Computed values

Ru(0001) slab with a CH3 adsorbate layer (1.02 nm² surface supercell) was studied in rev-vdW-DF2 (remark: at best metastable in rev-vdW-DF2; a forced packing, past saturation), where its work function (12.8 per nm²) equals 4.17 eV and its mean Bader charge per adsorbate (12.8 per nm²) equals -0.24 e. A full inhibitor layer of ethanol (bound by EtOH → C2H5O* + H*) on bare C54-TiSi2(001) (1.57 nm² cell, 5.1 molecules per nm²) was studied in r2SCAN+rVV10 (remark: the slab has a lower form), where its work function equals 3.39 eV. Within rev-vdW-DF2, an adlayer of EtCp on Mo(110) (1.12 nm² cell) is found to have a work function (0.9 per nm²) of 4.06 eV, a mean Bader charge per adsorbate (0.9 per nm²) of -0.98 e, a work function (1.8 per nm²) of 3.47 eV, a mean Bader charge per adsorbate (1.8 per nm²) of -1.08 e, a work function (2.7 per nm²) of 3.43 eV and a mean Bader charge per adsorbate (2.7 per nm²) of -1.18 e. Within rev-vdW-DF2//r2SCAN+rVV10, the clean TiN(100) surface after uptake of 16.8 Br atoms/nm² (surface unit cell of 0.71 nm²) (remark: a rebuilt layer, which a real surface needn't reach; the slab may be too thin) is found to have a work function of 5.35 eV and a change in work function from the unmodified surface of 2.16 eV. Within rev-vdW-DF2, a layer of P adatoms on the Si-terminated (10-11) surface of hexagonal MoSi2 (1.07 nm² surface supercell) (remark: at best metastable in rev-vdW-DF2) is found to have a work function (16.9 per nm²) of 4.66 eV and a mean Bader charge per adsorbate (16.9 per nm²) of -0.44 e. H/Cu(111) with 4.6 H atoms nm⁻² adsorbed on the originally clean surface (surface unit cell of 0.66 nm²) was studied in RPBE//r2SCAN+rVV10 (remark: r2SCAN+rVV10 missed its lab check on level shifts), where its work function equals 4.66 eV and its change in work function from the unmodified surface equals 0.00 eV. A free-standing wire, 1.95 nm across and running along [110], of Pt in Fm-3m, No. 225 (55 atoms per period) was studied in r2SCAN on rescaled PBEsol geometries (remark: this method missed its lab check on elements' work functions), where its work function equals 5.63 eV. Within RPBE//r2SCAN+rVV10, S/Al(110) with 17.8 S atoms nm⁻² adsorbed on the originally clean surface (surface unit cell of 0.90 nm²) (remark: a rebuilt layer, which a real surface needn't reach; r2SCAN+rVV10 missed its lab check on level shifts) is found to have a work function of 4.47 eV and a change in work function from the unmodified surface of 0.44 eV. Within rev-vdW-DF2, Ir(111) slab with a SiF adsorbate layer (1.03 nm² surface supercell) (remark: the surface itself rearranges; at best metastable in rev-vdW-DF2; lies above a mixture of thinner and denser layers in rev-vdW-DF2) is found to have a work function (14.5 per nm²) of 6.31 eV and a mean Bader charge per adsorbate (14.5 per nm²) of 0.75 e. pseudomorphic W on Ir(110) (1 monolayer) was studied in r2SCAN+rVV10, where its work function equals 4.31 eV, its shortest distance from the first layer to substrate Ir equals 2.60 Å, its Bader charge per atom of the first layer equals 0.75 e, its magnitude of the top layer's Hirshfeld spin moment per atom equals 0.00 μB and its top layer's d-band centre relative to the Fermi level equals -0.25 eV. A free-standing wire, 0.47 nm across and running along [001], of Rh1 Si1 in Pnma, No. 62 (8 atoms per unit cell, composition Rh4Si4) was studied in r2SCAN (remark: this method missed its lab check on elements' work functions; partly reconstructed from the ideal cut; counted from a Fermi level inside its gap), where its work function equals 4.26 eV. Within rev-vdW-DF2, Co(0001) slab with a SiH adsorbate layer (0.85 nm² surface supercell) (remark: lies above a mixture of thinner and denser layers in rev-vdW-DF2) is found to have a work function (4.7 per nm²) of 4.57 eV, a mean Bader charge per adsorbate (4.7 per nm²) of 0.36 e, a work function (7.1 per nm²) of 4.39 eV, a mean Bader charge per adsorbate (7.1 per nm²) of 0.35 e, a work function (10.6 per nm²) of 4.31 eV and a mean Bader charge per adsorbate (10.6 per nm²) of 0.30 e. Within rev-vdW-DF2, the CHC adlayer on the Ni/Si-terminated NiSi(010) surface (b < a < c) (1.16 nm² surface supercell) (remark: the surface itself rearranges) is found to have a work function (1.7 per nm²) of 4.60 eV, a mean Bader charge per adsorbate (1.7 per nm²) of -1.90 e, a work function (3.5 per nm²) of 4.23 eV, a mean Bader charge per adsorbate (3.5 per nm²) of -1.90 e, a work function (4.3 per nm²) of 4.19 eV and a mean Bader charge per adsorbate (4.3 per nm²) of -1.97 e.